{"formula": "CdMgTe2", "sg": "P-4m2", "case": "temperature: 300", "xc": "Boltzmann equation in PET-MAD, on a structure that the potential relaxed and DFT didn't", "coherence (tunnelling) conductivity normalised to total κL at 300 K (BTE, MLIP force constants) [%]": 0.64, "relative weight of the four-phonon channel in the scattering of phonons that carry heat, from MLIP-based Boltzmann transport at 300 K [%]": 22.5, "cutoff MFP giving half of the total lattice thermal conductivity at 300 K by the BTE with a machine-learned force field [nm]": 108.5, "lattice contribution to the a-axis thermal conductivity at 300 K (MLFF + BTE) [W/(m·K)]": 6.16, "bb component of the lattice thermal conductivity tensor at 300 K (BTE with MLIP force constants) [W/(m·K)]": 6.16, "lattice thermal conductivity along the c axis at 300 K (BTE, MLIP) [W/(m·K)]": 5.84}